DFT results

| compound | system | method | remark | E_onset(with defect) − E_onset(without defect) for the same atom's O K-edge absorption [eV] | O K-edge absorption centroid shift relative to the same atom without the defect [eV] |
|---|---|---|---|---|---|
| amorphous indium-zinc oxide (2:1 In:Zn) | O atom (neighbours In at 2.15 Å (which has 6 O), In at 2.17 Å (5 O), In at 2.28 Å (6 O), In at 2.37 Å (5 O); 2.5 Å from the defect) at an O vacancy (charge +2; the missing O was bonded to 3 In; nearest metals In at 2.3 Å, In at 2.7 Å, In at 2.8 Å, Zn at 2.9 Å and Zn at 3.0 Å) | LAK with a full core hole on r2SCAN geometries | such values missed their lab check; a learned potential made the glass; includes a lasting rearrangement of the glass | -0.67 | -0.39 |
| non-crystalline In–Ga–Zn oxide with [In]:[Ga]:[Zn] = 3:2:1 | O atom (of a hydroxyl; neighbours Zn at 2.01 Å (which has 4 O), Ga at 2.03 Å (5 O), Zn at 2.12 Å (4 O); H at 0.992 Å; 0.99 Å from the defect) at interstitial H (charge +1; as a hydroxyl; nearest metals Ga at 2.4 Å, Zn at 2.4 Å, Zn at 2.6 Å, In at 2.6 Å and In at 2.7 Å) | LAK with a full core hole on r2SCAN geometries | such values missed their lab check; a learned potential made the glass | 1.96 | 1.26 |